Formula	Space group	Case	Functional	Remark	Result
Pca2₁ Hf$_{0.5}$Zr$_{0.5}$O$_{2}$ with 6.25% Sn on the cation sites	-	(001) film at -2% biaxial strain, one quasi-random Hf15Zr15Sn2O64 cell, uniform polarization reversal with oxygen crossing the cation planes, through Pbcm	LDA	not checked against measurements	energy of the polarization-reversed state with respect to the starting state, for a fixed dopant arrangement 0.5 meV per formula unit; spontaneous polarisation along c, taken as half the switched charge 67.3 μC cm⁻²
the reaction NiCl2(g) + 3 SiH2I2(g) → NiSi(s) + 1/2 SiCl4(g) + 3/2 SiI4(g) + 3 H2(g)	-	-	ωB97M(2) with measured sublimation enthalpies and rev-vdW-DF2's formation energy of the solid	the same calculation in ωB97M-V missed its lab check	298 K reaction enthalpy -3.78 eV
heavily germanium-doped GaP (F-43m, 1.5×10²¹ dopant atoms/cm³ on 6.25% of the gallium sites)	-	periodic array of neutral dopants, at the undoped r2SCAN lattice, no spin-orbit coupling	TASK on r2SCAN geometries	not checked against measurements; its carriers are neither clearly free nor bound	computed average position of the spin-majority impurity-derived gap band with respect to the valence band top 2.23 eV; computed onset of the in-gap majority-spin impurity band (VBM set to zero) 1.77 eV; computed energy from the top of the valence band to the top of the majority-spin impurity band within the bandgap 2.38 eV; occupancy of the majority-spin in-gap impurity band 81 %; Ge site-projected character of the majority-spin impurity band (IB) within the bandgap 26 %; weight of the majority-spin in-gap impurity band on the neighbors of Ge 38 %
SiH3CH3 adsorbed on Si-terminated IrSi(011) (axes b < a < c) precovered with 8.9 CH3 per nm²	-	1.57 nm² cell	optB88-vdW//rev-vdW-DF2	the same calculation in rev-vdW-DF2 missed its lab check on clean surfaces; the layer rearranges into a lower form than its reference; it may split as it lands	coverage-induced change in adsorption energy from the clean surface (positive if weaker) 0.06 eV
non-polar orthorhombic HfO$_{2}$ (space group Pbcn) co-doped with 3.12 cat.% Si and 3.12 cat.% Sn	-	stress-free, one quasi-random Hf30SiSnO64 cell	r2SCAN+rVV10	not checked against measurements	energy difference from the polar Pca2_1 phase, E − E(Pca2_1) 32.4 meV per formula unit
clean Ru(0001)	-	surface Ru atom (bonded to H and 9 Ru, and to C of the adsorbate; level with the adsorbate-free surface's top heavy atom; one of 4 alike) beside intact adsorbed HfCp2Me2, coverage 0.99 per nm²	r2SCAN ΔSCF on r2SCAN+rVV10 geometries	its lab check passed, but had no case like this; partly dissociated, with a bond stretched by over 18%	Ru 3d5/2 binding energy (referenced to the Fermi level, calibrated to one measured line) 279.74 eV; Ru 3d5/2 BE shift from the substrate signal -0.26 eV; initial-state Ru 3d5/2 chemical shift referenced to the substrate signal -0.22 eV; core-hole screening contribution to the Ru 3d5/2 BE shift relative to the substrate signal -0.04 eV
phosphorus on the silicon site near the HfO$_{2}$/silicon(001) interface	-	3.1 Å into the Si from interface 1, the upper (001) face of Si against HfO2	r²SCAN	one site in one model; shallow levels aren't counted	charge state stable for all Fermi levels in the Si band gap 1 e
amorphous gallium zinc oxide with an atomic Ga:Zn ratio of 5:1	-	Ga atom (bonded to 4 O at 1.83 to 1.90 Å), defect-free, quenched sample 5	HSE06 on r2SCAN geometries	such values missed their lab check; a learned potential made the glass; the sign means little, as η is near 1	quadrupole interaction constant C_Q of the ⁷¹Ga nucleus -18.9 MHz
the aqueous cleavage of the In-O bond of In(OH)2(H2O)-OSn(OH)3 (a cluster model of an oxide of In, Ga, Zn or Sn, such as IGZO or ITO) by HF with H3O⁺	-	3 further explicit waters, etchant at 1 mol/L, its parts already together, a path on which the metal first binds the new group	r2SCAN-D4/SMD//B3LYP-D4	this method missed its lab check; the change with temperature is unreliable; the metal has fewer neighbors than in many solids, so may react far more easily than its film; the metal may hold too few waters; ωB97M-V's barriers on metals are below measured ones; forms with a further bridge, which can be much lower, were left out	log10 of the Eyring rate constant per bond (s⁻¹) at 80 °C and 1 M preassociated etchant 6.2
a regular Si-O bond near the interface of HfO2/SiO2 on Si(110)	-	1.0 Å into the amorphous SiO2 from interface 1, the upper (110) face of Si against SiO2, total charge 0, reaction: among the atoms of Si-O + H2O, a step that breaks O-H and forms O-H, O-Hf and Si-O	r2SCAN+rVV10	one path at one site in one model; a more direct path may be much lower; may include a change elsewhere in the stack; not checked against measurements	TS energy referenced to the separated reactants, neutral site and gas-phase H$_{2}$O 0.65 eV
(2×1)-reconstructed Si$_{0.5}$Ge$_{0.5}$(100) surface with each dimer atom terminated by one chlorine atom	-	etch step (*Si)2SiCl2 → the surface without it + SiCl2(g) (SiCl2 leaving; once the site has reacted with 1 HCl), at the Si that starts bonded to Cl at 2.06, Cl at 2.07, Si at 2.36 and Si at 2.38 Å, whose 2.36 Å bond breaks, whose 2.38 Å bond breaks, 1.22 nm² cell	RPBE//r2SCAN+rVV10	r2SCAN+rVV10 missed its lab check on barriers; a lower path may exist; includes the strain of a crowded layer; one random arrangement of the alloy; other bonds change too	forward barrier height ΔE‡ 1.71 eV; E$_{a}$,rev (from adsorbed products) 0.19 eV; overall energy barrier (largest increase from any state to a subsequent one, including desorption) 1.71 eV
substitutional Si on an Al site near the amorphous Al$_{2}$O$_{3}$/amorphous SiO$_{2}$ interface	-	4.9 Å into the amorphous Al2O3 from interface 2, at a site bonded to 5 O	HISS	one site in one model; shallow levels aren't counted; includes a wider rearrangement of the stack	preferred charge state for a Fermi level at the valence band top of amorphous Al$_{2}$O$_{3}$ 3 e; thermodynamically stable charge state for E$_{F}$ at the a-Al$_{2}$O$_{3}$ CBM -1 e
A-La$_{2}$O$_{3}$	-	complex of an Y substitutional on La and an O self-interstitial, charge +2, on the O site with 4 La at 2.37 to 2.45 Å, atom: O with 1 O at 1.48 Å and 5 La at 2.54 to 3.03 Å, bonded to the defect's own O	r2SCAN ΔSCF	such values missed their lab check	O 1s XPS chemical shift vs. the equivalent site in the defect-free crystal 3.48 eV; ΔE$_{B}$(O 1s) relative to the perfect-crystal O site average 3.21 eV; O 1s initial-state CLS vs. the equivalent site in defect-free bulk 2.90 eV; screening contribution to the O 1s binding-energy shift with respect to the corresponding site in the pristine crystal 0.58 eV
CH$_{3}$OH* → CH$_{3}$O* + H* on Ir(111) with 2.5 Me-amd per nm²	-	1.61 nm² cell, Me-amd: N,N'-dimethylacetamidinate	optB88-vdW//rev-vdW-DF2	the same calculation in rev-vdW-DF2 missed its lab check on clean surfaces' barriers; it binds differently on the clean surface; the clean surface's cell may differ in width	transition-state destabilization relative to the clean surface, both energies referenced to the gas (positive = less stable) -0.07 eV
SrTiO$_{3}$ in the cubic Pm-3m structure with 1.23% of the O atoms replaced by H (6.2×10²⁰ cm⁻³)	-	periodic array of neutral dopants, at the undoped r2SCAN lattice, no spin-orbit coupling	TASK on r2SCAN geometries	not checked against measurements	Fermi level position above the CBM (pristine host, same electron density, compensating jellium) 0.103 eV
Ta_Al at the Σ11 (113)[1-10] symmetric tilt boundary in L1_2-ordered Al$_{3}$Sc	-	one solute atom per 1.11 nm²	RPBE	not checked against measurements	free-surface minus interface segregation energy per solute atom (Rice-Wang, negative = embrittling), with the most stable site on either fracture surface 0.25 eV
hexagonal MoP	P-6m2, no. 187	Be substitutional on P	optB86b-vdW on r2SCAN geometries	not checked against measurements	defect formation energy of dissolved Be, chemical potentials fixed by bulk Be and bulk P 1.54 eV
breaking of the silicon–silicon bond in SiH$_{3}$-SiH$_{3}$ (a molecular model of silicon) by the HF$_{2}$⁻ ion in water	-	1 further explicit water, etchant at 1 mol/L, associative path	PBE0-D3(BJ)/SMD//B3LYP-D4	this method missed its lab check; with so few waters the separated reactants lie too high, so the etchant seems too reactive	G(reactant complex) − G(separated reactants) at 25 °C 31.9 kJ mol⁻¹; Gibbs free energy of the intermediate (adduct) relative to the separated reactants at 25 °C 63.7 kJ mol⁻¹; G$_{rel}$ of TS2 (Si–Si scission + 2 H transfers, 25 °C, zero at isolated reactants) 99.2 kJ mol⁻¹; G(product complex) − G(separated reactants) at 25 °C -55.3 kJ mol⁻¹
reaction HfCp2N* + H* → HfCpN* + CpH* on Hf/N-terminated HfN(100)	-	-	harmonic transition-state theory on RPBE//rev-vdW-DF2	the saddle is only one stage's, and another may be higher; the barrier may be far too high, as the path may not begin at the reactant's lowest pose; DFT didn't follow the whole path	lg(k$_{rev}$/s⁻¹) at 300 °C, site-normalised, unit coverages 1.4
Cl adatom on bare InP(110)	-	-	transition-state theory on rev-vdW-DF2 with r2SCAN+rVV10's prefactor	the same calculation in r2SCAN+rVV10 missed its lab check on barriers	hopping rate per path in the easiest direction at 25 °C 1.9e+08 s⁻¹; hopping rate per path in the easiest direction at 100 °C 1.2e+09 s⁻¹; hopping rate per path in the easiest direction at 250 °C 9.7e+09 s⁻¹; hopping rate per path in the easiest direction at 400 °C 3.1e+10 s⁻¹
one Cl atom on free-standing graphene with a divacancy whose 4 rim atoms each carry one H	-	at the transition state for passing through	rev-vdW-DF2 on r2SCAN+rVV10 geometries	-	total magnetic moment μ$_{tot}$ (spin contribution) 0.94 μ_B
Al(N(CH$_{3}$)$_{2}$)(CH$_{3}$O) on an Al-terminated D0₂₃-ZrAl$_{3}$(110) slab	-	-	optB88-vdW//rev-vdW-DF2	the same calculation in rev-vdW-DF2 missed its lab check	formation energy relative to Al(s), CH$_{4}$(g), NH$_{3}$(g), H$_{2}$O(g) and H$_{2}$(g) -0.17 eV
gas-phase reaction Hf(MeCp)2(CH3)2 + cyclo[OSiH2OSiH2OSiH2] → Hf(OSiH2OSiH2OSiH2(cyclo[C(CH3)CHCHCHCH]))(MeCp)(CH3)2	-	second reactant: a molecular model of a siloxane ring of three Si; surface modeled: silica	transition-state theory with Eckart tunneling on ωB97M-V//ωB97X-D3(BJ)	not checked against measurements; another of the model's groups binds in the highest saddle, which may lie too low	decadic logarithm of the reaction rate constant in cm³ per molecule per second at 100 °C in the high-pressure limit -42.3; decadic logarithm of the reaction rate constant in cm³ per molecule per second at 200 °C in the high-pressure limit -36.7; decadic logarithm of the reaction rate constant in cm³ per molecule per second at 300 °C in the high-pressure limit -33.1; decadic logarithm of the reaction rate constant in cm³ per molecule per second at 400 °C in the high-pressure limit -30.5
phosphosilicate glass (PSG) with P:Si = 1:8 (Si$_{32}$P$_{4}$O$_{74}$ model)	-	one Cl2 molecule, at one cell's bottleneck, in a ring of 9 Si, 1 P and 10 O atoms, centred 2.17 Å from the nearest atom of the undisturbed glass, closest contact Cl to O 2.72 Å, at the transition state	r2SCAN+rVV10	the glass is a bond-switching model	atoms-in-molecules (AIM) net molecular charge 0.00 e; bond distance within the molecule 1.976 angstrom; maximum atomic displacement of the glass 1.14 angstrom; glass strain energy 0.95 eV